Computed values

hydrogen interstitial (H_i) in amorphous In-Mg oxide with In:Mg = 5:1, 145-atom cell, configuration 4, Fermi energy at the conduction band edge, ½H₂ reference
functional: HISS
remark: a learned potential made the glass; not checked against measurements
defect formation energy at the lowest-energy site, q = +1: -0.97 eV
formation energy at the energetically preferred site for net charge -1, taking only the hydride form for the -1 state: 0.82 eV

amorphous indium gallium zinc oxide with an atomic ratio of In:Ga:Zn = 5:1:6, O atom (bonded to 4 Zn; 3.32 Å from the defect) at an O vacancy (charge 0; the missing O was bonded to 1 In and 3 Zn; nearest metals In at 1.8 Å, Zn at 1.9 Å, Zn at 2.1 Å, Zn at 2.7 Å and Zn at 3.7 Å)
functional: DFT (r2SCAN)
remark: not checked against measurements; a learned potential made the glass; with the core hole its sign may differ
O 1s binding energy shift in the initial-state approximation, relative to the O mean in the pristine film: 0.22 eV
initial-state O 1s core-level binding energy shift relative to the same atom in the defect-free structure: 0.14 eV

zinc-blende GaAs (F-43m), Zn on Ga's site next to a vacancy of As, net spin 0 μB at charge +2 and 1 μB at charge +1
functional: hybrid DFT (HSE06)
remark: one charge is never the lowest (negative U)
(+2/+1) defect level above the top of the valence band: 0.51 eV
(+2/+1) defect level below the bottom of the conduction band: 0.84 eV

amorphous-phase Ga₂O₃, O atom (bonded to 3 Ga; 2.74 Å from the defect) at an O vacancy (charge +2; the missing O was bonded to 3 Ga; nearest metals Ga at 1.6 Å, Ga at 2.5 Å, Ga at 2.7 Å, Ga at 3.2 Å and Ga at 3.3 Å)
functional: LAK on r²SCAN geometries
remark: such values missed their lab check; a learned potential made the glass
nuclear quadrupole coupling constant C_Q of ¹⁷O: 2.40 MHz